Calculated properties

crystal; space group; theory; remark; polycrystalline transverse sound velocity [km/s]; θD^el [K]
RhCu2Ag2; C2/m; MACE-MPA-0 (machine-learned potential); -; 1.763; 240.6
Cr2FeCoAl8; I4/mmm; PBEsol; not the ground state; 4.240; 593.7
BiSb7; R3m, rhombohedral; r2SCAN; -; 1.765; 182.4
Ga3In2AgS4Se4; P2, monoclinic; PBEsol; -; 1.889; 217.5
Co2Pt2CuAl; P4mm; PBEsol; -; 2.609; 373.2
ordered BaZn1.5Cd0.5O3; C2, monoclinic; PBEsol; -; 2.624; 364.8
IrCo3Ti4La2; Amm2, orthorhombic; PET-OMat-S (machine-learned potential); -; 1.838; 233.4
Cd5STe3Se; P1; PET-OMAD-S (machine-learned potential); -; 1.573; 168.1
Ni2W; Immm, orthorhombic; HSE06; -; 2.906; 422.8
Ga2MgSe2Te2; P1, triclinic; PBEsol; -; 1.851; 201.5
Co3MnRh2Ti6; I4mm, tetragonal; r2SCAN; doubtful; 3.369; 467.9
Ca3Al2GaSi2TaO14; C2, monoclinic; PBEsol; -; 3.158; 461.0